{"compound": "CoMnZn2", "space_group": "P4/mmm", "method": "MACE-MPA-0 (machine-learned potential)", "modulus of rigidity (Hill average) [GPa]": 53.26, "Young's modulus (Voigt–Reuss–Hill average) [GPa]": 142.1, "c11 [GPa]": 178.0, "c12 [GPa]": 145.5, "c13 [GPa]": 116.9, "c33 [GPa]": 175.1}
{"compound": "Ge2Nb2Ru3", "space_group": "R3m", "method": "r²SCAN", "mass per unit volume [g/cm^3]": 9.479, "average nearest-neighbor distance ⟨d_NN⟩ [Å]": 2.579, "cell length a [Å]": 4.292, "c-axis lattice parameter [Å]": 20.90, "average distance between Nb and its 11 nearest neighbours [Å]": 2.805}
{"compound": "Al2Co2NbRu2Ta", "space_group": "P-4m2", "system": "superlattice period 1 + 1", "method": "optB88-vdW", "magnetic moment [μ_B/atom]": 0.23}
{"compound": "Br2Cl2LiTl", "space_group": "Cm", "system": "superlattice period 1 + 1", "method": "rev-vdW-DF2", "modulus of rigidity (Hill average) [GPa]": 8.90, "Young's modulus (Voigt–Reuss–Hill average) [GPa]": 22.86, "Γ-point frequency of the computational cell's topmost phonon branch [cm-1]": 271.9, "ν_H": 0.284}
{"compound": "AlGaNb2Zr2", "space_group": "P4mm", "system": "superlattice period 1 + 1", "method": "PBEsol+SOC", "DOS near E_F (about ±0.4 eV) [states/eV per atom]": 0.865}
{"compound": "GaIr4PbSn2", "space_group": "P-6m2", "system": "superlattice period 2 + 2", "method": "SCAN+rVV10", "DOS near E_F (about ±0.4 eV) [states/eV per atom]": 0.485}
{"compound": "LuScMn2Ru2Si2Ge2", "space_group": "P2", "system": "2 + 2 superlattice", "method": "optPBE-vdW", "theoretical energy gap [eV]": 0.00}
{"compound": "Mg4Ta2Pd3Pt3", "space_group": "Pmma", "system": "2 + 2 superlattice", "method": "TM", "DOS near E_F (about ±0.4 eV) [states/eV per atom]": 0.448}
{"compound": "Mg2Ga2S5", "system": "sheet, two layers, parallel, S over S", "method": "HISS", "VBM depth below vacuum [eV]": 6.47}
{"compound": "Hf2Pt3Rh3Zr4", "space_group": "Pmmn", "system": "superlattice period 2 + 2", "method": "r²SCAN", "average distance between Pt and its 11 nearest neighbours [Å]": 2.956}
{"compound": "Ce2IrPtSi2", "space_group": "Imm2", "system": "1 + 1 superlattice", "method": "r2SCAN+rVV10", "DOS near E_F (about ±0.4 eV) [states/eV per atom]": 2.186}
{"compound": "ordered CdSe0.5S0.5", "space_group": "P3m1", "system": "superlattice period 2 + 2", "method": "HSE", "mass per unit volume [g/cm^3]": 5.116, "average nearest-neighbor distance ⟨d_NN⟩ [Å]": 2.588, "cell length a [Å]": 4.259, "c-axis lattice parameter [Å]": 13.88, "average distance between Se and its 4 nearest neighbours [Å]": 2.642, "average distance between S and its 4 nearest neighbours [Å]": 2.572}
{"compound": "TiRhCu4", "space_group": "F-43m", "method": "HISS", "volume [Å^3/atom]": 12.6}
{"compound": "Ga2S2Te", "space_group": "I41md", "method": "r²SCAN", "median photon energy hν for optical transitions [eV]": 5.639}
{"compound": "Br2Cl2MnRb2", "space_group": "Cmm2", "system": "superlattice period 2 + 2", "method": "GGA-PBEsol", "remark": "not the ground state", "ν_H": 0.313, "polycrystalline longitudinal sound velocity [km/s]": 2.989, "transverse acoustic velocity v_T in polycrystalline form [km/s]": 1.558, "Θ_D (elastic) [K]": 165.3}
{"compound": "Co2FePd8Pt", "space_group": "Pm", "method": "r²SCAN", "formation enthalpy [eV/atom]": -0.07}
{"compound": "Sc2Ti2GaGe", "space_group": "P4mm", "system": "1 + 1 superlattice", "method": "AM05", "remark": "doubtful: the run may have ended in a false, metastable or unconverged electronic or spin state", "magnetic moment [μ_B/atom]": 0.00}
{"compound": "TaNiPt", "space_group": "C2/m", "system": "2 + 2 superlattice", "method": "GGA-PBEsol", "volume [Å^3/atom]": 14.5}
{"compound": "Al4AsAu3Sr2", "space_group": "P-4m2", "method": "PET-OMat-S (machine-learned potential)", "volume [Å^3/atom]": 21.7}
{"compound": "BiSbSc3Te", "space_group": "P2/m", "system": "superlattice period 1 + 1", "method": "HSE", "volume [Å^3/atom]": 25.8}
{"compound": "Ta2Zn3Pt3", "space_group": "Pmm2", "system": "1 + 1 superlattice", "method": "mBEEF", "remark": "doubtful: it includes the strain energy of another functional's geometry", "formation enthalpy [eV/atom]": -0.37}
{"compound": "AsMgP", "space_group": "C222", "system": "superlattice period 2 + 2", "method": "GGA-PBEsol", "formation enthalpy [eV/atom]": -0.33}
{"compound": "ordered YSi1.5Ge1.5", "space_group": "C2/m", "system": "superlattice period 2 + 2", "method": "r²SCAN", "mass per unit volume [g/cm^3]": 5.020, "average nearest-neighbor distance ⟨d_NN⟩ [Å]": 2.536, "cell length a [Å]": 21.06, "b [Å]": 3.926, "c-axis lattice parameter [Å]": 7.681, "lattice parameter β (conventional cell) [°]": 90.03}
{"compound": "Pt2Ni", "space_group": "I4/mmm", "method": "PBEsol+DMFT", "largest long-lived d-shell local moment in the paramagnetic state [Bohr magnetons]": 0.352, "max. d-shell μ_inst [Bohr magnetons]": 1.064, "quasi-particle mass in units of the bare band mass": 1.442}